Computed values

Calculations on Ge on Al's site next to a vacancy of O in alpha-Al2O3 (space group R-3c) (net spin 1 μB at charge -2 and 0 μB at charge -3) with r²SCAN (remark: the same atoms are lower as another defect; a lower electronic state was found; such values missed their lab check) yield a lattice relaxation energy in charge state -2, starting from the relaxed structure of charge state -3 of 1.26 eV, a mean number of phonons emitted (Huang–Rhys factor) on relaxing in charge state -2 from the charge -3 geometry of 26, an effective harmonic phonon energy of the q = -2 potential energy curve in the -2/-3 configuration coordinate diagram of 39 meV, a lattice relaxation energy in charge state -3, starting from the relaxed structure of charge state -2 of 1.31 eV, a mean number of phonons emitted (Huang–Rhys factor) on relaxing in charge state -3 from the charge -2 geometry of 27 and an effective harmonic phonon energy of the q = -3 potential energy curve in the -2/-3 configuration coordinate diagram of 39 meV. Calculations on Pt on Si's site in 3C-SiC (space group F-43m) (net spin 2 μB at charge 0 and 3 μB at charge -1) with DD-r2SCAN (remark: the spin is unsure; such values missed their lab check) yield a lattice relaxation energy in charge state 0, starting from the relaxed structure of charge state -1 of 0.27 eV, a mean number of phonons emitted (Huang–Rhys factor) on relaxing in charge state 0 from the charge -1 geometry of 4.1, an effective harmonic phonon energy of the q = 0 potential energy curve in the 0/-1 configuration coordinate diagram of 57 meV, a lattice relaxation energy in charge state -1, starting from the relaxed structure of charge state 0 of 0.31 eV, a mean number of phonons emitted (Huang–Rhys factor) on relaxing in charge state -1 from the charge 0 geometry of 4.5 and an effective harmonic phonon energy of the q = -1 potential energy curve in the 0/-1 configuration coordinate diagram of 59 meV.